Calculated properties

pristine TiN(100), reaction Mo(CO)6 → Mo(CO)5* + CO* at a full inhibitor layer of 1,2,4-triazole (bound by triazole → C2H2N3* + ½ H2; 5.6 per nm²), 1.78 nm² cell, gas at 10 Pa
functional: transition-state theory on r2SCAN+rVV10
remark: not checked against measurements; from a constrained structure, not a true saddle; its electronic state is in doubt; with estimated vibrations
log10 of the prefactor of the reaction from the adsorbed state in s⁻¹ (250 °C): 10.6
log10 of the rate constant of the reaction from the adsorbed state in s⁻¹ (250 °C): -31.4

4H-SiC(0001), with one H on each top Si atom, reaction Si-H* + Hf(MeCp)2Me(OMe) → Si-Me* + HfH(MeCp)2(OMe) (Hf(MeCp)2Me(OMe) = methoxo(methyl)bis(methylcyclopentadienyl)hafnium), 0.98 nm² cell, gas at 10 Pa
functional: transition-state theory on r2SCAN+rVV10
remark: this method missed its lab check on sticking probabilities; a lower path may exist; on the hexagonally stacked one of this polytype's two terraces; with estimated vibrations
log10 of the prefactor of the reaction from the adsorbed state in s⁻¹ (250 °C): 9.9
log10 of the rate constant of the reaction from the adsorbed state in s⁻¹ (250 °C): -14.6

bare (111) face of copper, reaction [C4H9S]* + Ru(C6H6)(chd) → [C4H9S]Ru(C6H6)* + chd (Ru(C6H6)(chd) = (benzene)(1,3-cyclohexadiene)ruthenium) at a full inhibitor layer of butanethiol (bound by BuSH → C4H9S* + ½ H2; 6.1 per nm²), less one molecule per cell,, 1.48 nm² cell, gas at 10 Pa
functional: transition-state theory on r2SCAN+rVV10
remark: not checked against measurements; from a constrained structure, not a true saddle; its electronic state is in doubt; with estimated vibrations
log10 of the prefactor of the reaction from the adsorbed state in s⁻¹ (250 °C): 13.5
log10 of the rate constant of the reaction from the adsorbed state in s⁻¹ (250 °C): -26.6

O-precovered W(110) (θ = 0.5 ML, threefold hollows, 2×1 structure), reaction HfCl4 → HfCl3* + Cl* at a full inhibitor layer of butanethiol (bound by BuSH → C4H9S* + ½ H2; 5.3 per nm²), 1.70 nm² cell, gas at 10 Pa
functional: transition-state theory on r2SCAN+rVV10
remark: not checked against measurements; from a constrained structure, not a true saddle; with estimated vibrations
log10 of the prefactor of the reaction from the adsorbed state in s⁻¹ (250 °C): 12.4
log10 of the rate constant of the reaction from the adsorbed state in s⁻¹ (250 °C): -32.8

bare (0001) face of ruthenium, reaction Hf(NMe2)4 → Hf(NMe2)3* + NMe2* (Hf(NMe2)4 = tetrakis(dimethylamido)hafnium) at a full inhibitor layer of phenol (bound by phenol → C6H5O* + ½ H2; 2.5 per nm²), 1.57 nm² cell, gas at 10 Pa
functional: transition-state theory on r2SCAN+rVV10
remark: not checked against measurements; from a constrained structure, not a true saddle; the inhibitors move aside, over an unknown barrier; with estimated vibrations
log10 of the prefactor of the reaction from the adsorbed state in s⁻¹ (250 °C): 8.6
log10 of the rate constant of the reaction from the adsorbed state in s⁻¹ (250 °C): -8.6

bare (0001) face of cobalt, reaction Mo(NtBu)2(NMe2)2 → Mo(NtBu)2(NMe2)* + NMe2* (Mo(NtBu)2(NMe2)2 = bis(tert-butylimido)bis(dimethylamido)molybdenum), 1.47 nm² cell, gas at 10 Pa
functional: transition-state theory on r2SCAN+rVV10
remark: this method missed its lab check on sticking probabilities; from a constrained structure, not a true saddle; with estimated vibrations
log10 of the prefactor of the reaction from the adsorbed state in s⁻¹ (250 °C): 12.1
log10 of the rate constant of the reaction from the adsorbed state in s⁻¹ (250 °C): 10.3

amorphous SiO2 with 4.1 OH per nm², reaction O-[C3H9Si]* + Ru(acac)2(CO)2 → O-Ru(acac)(CO)2* + [C3H9Si]acac (Ru(acac)2(CO)2 = bis(acetylacetonato)dicarbonylruthenium) at a full inhibitor layer of (dimethylamino)trimethylsilane (bound by SiMe3(NMe2) + H* → SiC3H9* + C2H7N; 2.8 per nm²), less one molecule per cell,, 1.45 nm² cell, gas at 10 Pa
functional: transition-state theory on r2SCAN+rVV10
remark: not checked against measurements; a higher saddle may lie on the way; crowded by its periodic images; one patch of a glass that a learned potential made; the slab has a lower form; with estimated vibrations
log10 of the prefactor of the reaction from the adsorbed state in s⁻¹ (250 °C): 11.1
log10 of the rate constant of the reaction from the adsorbed state in s⁻¹ (250 °C): -18.1

OH-terminated a-MoO$_{3}$ (4.1 OH/nm²) as a model for molybdenum native oxide, reaction [C4H9S]* + Ru(tmm)(CO)3 → [C4H9S]Ru(tmm)(CO)2* + CO (Ru(tmm)(CO)3 = tricarbonyl(trimethylenemethane)ruthenium) at a full inhibitor layer of butanethiol (bound by BuSH + OH* → C4H9S* + H2O; 4.1 per nm²), less one molecule per cell,, 1.46 nm² cell, gas at 10 Pa
functional: transition-state theory on r2SCAN+rVV10
remark: not checked against measurements; from a constrained structure, not a true saddle; one patch of a glass that a learned potential made; with estimated vibrations
log10 of the prefactor of the reaction from the adsorbed state in s⁻¹ (250 °C): 13.2
log10 of the rate constant of the reaction from the adsorbed state in s⁻¹ (250 °C): -5.5

amorphous HfO$_{2}$ with 6.7 OH/nm², reaction O-H* + HfCl4 → O-HfCl3* + HCl at a full inhibitor layer of p-toluidine (bound by toluidine + OH* → C7H8N* + H2O; 4.2 per nm²), 1.19 nm² cell, gas at 10 Pa
functional: transition-state theory on r2SCAN+rVV10
remark: not checked against measurements; an unconfirmed saddle; one patch of a glass that a learned potential made; other bonds change too; with estimated vibrations
log10 of the prefactor of the reaction from the adsorbed state in s⁻¹ (250 °C): 11.4
log10 of the rate constant of the reaction from the adsorbed state in s⁻¹ (250 °C): -4.3

bare Mo(110), reaction [C4H9S]* + Si(NCO)4 → NCO* + [C4H9S]Si(NCO)3 at a full inhibitor layer of butanethiol (bound by BuSH → C4H9S* + ½ H2; 5.9 per nm²), less one molecule per cell,, 1.54 nm² cell, gas at 10 Pa
functional: transition-state theory on r2SCAN+rVV10
remark: not checked against measurements; from a constrained structure, not a true saddle; the top may be a constrained point on the way into the layer; with estimated vibrations
log10 of the prefactor of the reaction from the adsorbed state in s⁻¹ (250 °C): 7.6
log10 of the rate constant of the reaction from the adsorbed state in s⁻¹ (250 °C): -2.9

hydroxylated hexagonal La$_{2}$O$_{3}$(0001) (10.0 OH/nm²), reaction Ru(tmm)(CO)3 → Ru(tmm)(CO)2* + CO (Ru(tmm)(CO)3 = tricarbonyl(trimethylenemethane)ruthenium), 1.20 nm² cell, gas at 10 Pa
functional: transition-state theory on r2SCAN+rVV10
remark: this method missed its lab check on sticking probabilities; a lower path may exist; includes a rearrangement of the surface; other bonds change too; the slab has a lower form; the surface has many forms, and lower ones may exist; with estimated vibrations
log10 of the prefactor of the reaction from the adsorbed state in s⁻¹ (250 °C): 11.9
log10 of the rate constant of the reaction from the adsorbed state in s⁻¹ (250 °C): -2.9

amorphous Al2O3 with 7.2 OH per nm², reaction [C8H11O2Si]* + Mo(CO)6 → [C8H11O2Si]Mo(CO)5* + CO at a full inhibitor layer of trimethoxy(phenyl)silane (bound by SiPh(OMe)3 + H* → SiC8H11O2* + CH4O; 1.8 per nm²), less one molecule per cell,, 1.11 nm² cell, gas at 10 Pa
functional: transition-state theory on r2SCAN+rVV10
remark: not checked against measurements; one patch of a glass that a learned potential made; the slab has a lower form; with estimated vibrations
log10 of the prefactor of the reaction from the adsorbed state in s⁻¹ (250 °C): 13.0
log10 of the rate constant of the reaction from the adsorbed state in s⁻¹ (250 °C): -1.1

distorted cubic TaN(100), bare, reaction Mo(PhEt)2 → C16H19Mo* + H* (by C-H scission, with the H going to the surface's N; Mo(PhEt)2 = bis(ethylbenzene)molybdenum), 1.54 nm² cell, gas at 10 Pa
functional: transition-state theory on r2SCAN+rVV10
remark: this method missed its lab check on sticking probabilities; a higher saddle may lie on the way; a structure isn't fully relaxed; the adsorbed molecule has a nearly broken bond; the ideal slab's distortion is peculiar to this cell; with estimated vibrations
log10 of the prefactor of the reaction from the adsorbed state in s⁻¹ (250 °C): 13.9
log10 of the rate constant of the reaction from the adsorbed state in s⁻¹ (250 °C): 7.7

amorphous Ta$_{2}$O$_{5}$, 4.7 OH per nm², after the RuCpEt(CO)2 reaction O-H* + RuCpEt(CO)2 → O-Ru(C$_{5}$H$_{5}$)(CO)$_{2}$* + C$_{2}$H$_{6}$, reaction Ru(C5H5)(CO)2* + H2 → RuH(CO)2* + CpH, 1.27 nm² cell, gas at 10 Pa
functional: transition-state theory on r2SCAN+rVV10
remark: not checked against measurements; a higher saddle may lie on the way; one patch of a glass that a learned potential made; the slab has a lower form
log10 of the prefactor of the reaction from the adsorbed state in s⁻¹ (250 °C): 10.2
log10 of the rate constant of the reaction from the adsorbed state in s⁻¹ (250 °C): -2.3

bare (111) face of platinum, reaction Hf(NMe2)4 → Hf(NMe2)3* + NMe2* (Hf(NMe2)4 = tetrakis(dimethylamido)hafnium) at a full inhibitor layer of acetic acid (bound by AcOH → C2H3O2* + ½ H2; 7.2 per nm²), 1.67 nm² cell, gas at 10 Pa
functional: transition-state theory on r2SCAN+rVV10
remark: not checked against measurements; a surface atom is drawn up, over an unknown barrier; from a constrained structure, not a true saddle; the inhibitors move aside, over an unknown barrier; with estimated vibrations
log10 of the prefactor of the reaction from the adsorbed state in s⁻¹ (250 °C): 7.9
log10 of the rate constant of the reaction from the adsorbed state in s⁻¹ (250 °C): -17.5